Task: estimate the HSE06 result for Co2AlO4 (Imma).
Answer: high-frequency dielectric constant 4.53, refractive index 2.13, double refraction 0.101, reflectance in the transparent region below the gap 0.130 and clamped-ion polarisability 8.56 Å³ per formula unit

Q: What does r²SCAN give for monoclinic Cu<sub>2</sub>Sr<sub>2</sub>TeO<sub>6</sub>Br<sub>2</sub> (No. 14) (T = 600 K)?
A: The lattice thermal conductivity along the a axis within a single 100 nm grain is 0.43 W m⁻¹ K⁻¹, the lattice thermal conductivity κ<sub>L</sub> of an individual 100 nm crystallite along the b axis is 1.2 W m⁻¹ K⁻¹ and the single-grain lattice thermal conductivity κ<sub>l</sub> (c axis, 100 nm grain) is 0.78 W m⁻¹ K⁻¹.